[RPBE] tetragonal CoAgAl (I4mm, No. 107): mean Fermi velocity = 4.344 10⁵ m/s
[r²SCAN] Sn9Si7 (Cm), +3.6% biaxial strain in the (001) plane: energy relative to the unstrained cell = 21.31 meV/atom, mean in-plane stress, positive in tension = 3.218 GPa
[LDA] tetragonal GeO2 (remark: doubtful): calculated band gap = 1.97 eV; vs experiment: band gap 4.68 eV (rutile)
[r²SCAN] monoclinic ZrSiO4 (P21/c, No. 14): formation energy = -3.18 eV/atom; vs experiment: ZrSiO4 (phase not stated): formation enthalpy -2033 kJ/mol (298 K)
[WC] hexagonal Mn6AlBSb (P-6, No. 174), spins alternating (0001) planes: density of states within about 0.2 eV of the Fermi level = 0.744 states/eV per atom, spin polarisation near the Fermi level = 82.90 %, largest spin moment on one atom = 2.796 μB
[GGA-PBE] monoclinic Tb3Co4In7 (C2/m, No. 12): formation energy = -0.15 eV/atom
[r²SCAN] CaAuAs (P63/mmc) (remark: without LO-TO splitting): highest zone-center phonon frequency = 216 cm-1
[GFN1-xTB (tight binding)] rhombohedral Al4As3Sb (R3m, No. 160), at 2 GPa: lowest optical phonon at the zone centre (negative if imaginary) = -34.18 cm⁻¹
[GGA-PBEsol] orthorhombic ZrGeO4 (Cmmm, No. 65): calculated smallest direct gap = 1.233 eV
[PET-OMat-S+D3(BJ) (machine-learned potential)] trigonal In3GaSe3S (P3m1, No. 156): bulk modulus = 29 GPa
[GGA-PBEsol] wurtzite ZnSe (P63mc, No. 186), +3% biaxial strain in the (0001) plane, other dimensions held: calculated smallest direct gap = 1.043 eV; vs experiment: unstrained ZnSe (wurtzite, P63mc): band gap 2.8 eV (300 K, direct)
[rVV10] hexagonal InGaSe2 (P63mc, No. 186): shear modulus (Hill average) = 14.62 GPa, Young's modulus (Hill average) = 37.56 GPa, elastic constant C11 = 67.84 GPa, elastic constant C12 = 20.67 GPa, elastic constant C13 = 13.40 GPa, elastic constant C33 = 40.79 GPa